GGA-PBEsol gives a (11-20)-oriented surface of LiKS in P63/mmc (4.2 Å thick film) an electron affinity of 1.50 eV.
HSE06 predicts that the (010) surface of Mg4La2PtCu in Amm2 (8.7 Å film) has a calculated band gap of 0.00 eV.
r²SCAN predicts that Cu10PtAg in I4/mmm has a density of states within about 0.4 eV of the Fermi level of 0.269 states/eV per atom, a shear modulus (Hill average) of 43.70 GPa, a Young's modulus (Hill average) of 120.4 GPa, an energy of mixing from AgCu5 and PtCu5 in the P4/mmm structure of -1.063 meV/atom, a Poisson's ratio (Hill average) of 0.377 and a longitudinal speed of sound in a polycrystal of 4.578 km/s.
GGA-PBEsol gives IrNiZr in Imma a volume of 15.0 Å³/atom.
LDA gives a (1 0 0)-oriented surface of CuAuNi2 in I-4m2 (7.3 Å thick film) a density of states within about 0.2 eV of the Fermi level of 1.364 states/eV per atom, a spin polarisation near the Fermi level of -68.64 % and a largest spin moment on one atom of 0.549 μB.
optB88-vdW predicts that a Bi substitutional on Ba (BiBa) (8-fold site) in barium orthotitanate (Ba2TiO4) in P21/c (on 1 of 8 sublattice sites) has a net spin moment of the cell of 1 μB and a largest spin moment on one atom of 0.586 μB.
r²SCAN gives MnTiO4 in P2/c (remark: not the ground state) a formation energy of -2.64 eV/atom.
r²SCAN gives a N substitutional on C (NC) (site 4 of 6) in Sn3Si5C6Ge2 in P1 (on 1 of 12 sublattice sites) a density of states within about 0.4 eV of the Fermi level of 0.149 states/eV per atom.
HSE06 gives a (1 1 0)-oriented surface of GaInNAs in Pmc21 (13.2 Å thick film) an ionization energy of 5.51 eV.
HSE06 predicts that N substituting for S in Y2TeS in P63/mmc (1 in 8) has a density of states within about 0.4 eV of the Fermi level of 0.241 states/eV per atom.
r²SCAN predicts that a Na substitutional on Ca (Na_Ca) in V2CaO5 in P21/m (on 1 of 4 sublattice sites) (remark: doubtful) has a net spin moment of the cell of 0.027 μB and a largest spin moment on one atom of 0.763 μB.
GGA-PBEsol gives Fe4CaSr3O12 in P4/mmm a density of states within about 0.4 eV of the Fermi level of 0.244 states/eV per atom, a spin polarisation near the Fermi level of -35.26 % and a largest spin moment on one atom of 2.679 μB.
r²SCAN gives a neutral vacant O site (VO) (site 3 of 3) in Ru2BiLaO6 in Imm2 (30 atoms per supercell) a mean outward shift of the defect site's first shell of neighbours of -0.246 Å and a largest shift of a host atom of 0.471 Å.
MACE-MPA-0 (machine-learned potential) gives a neutral La vacancy in La2Ni2Ga in Cmmm (30-atom cell, from the pure elements) a formation energy of 2.96 eV.
MACE-MPA-0 (machine-learned potential) gives Mg8Ta3NbO18 in P3 an energy of mixing from Mg4Ta2O9 and Mg4Nb2O9 in the P-3c1 structure of -0.256 meV/atom.
r2SCAN+rVV10 predicts that a sheet of Zr3TiS8 in R-3m (3 layers) has an ionization energy of 6.61 eV.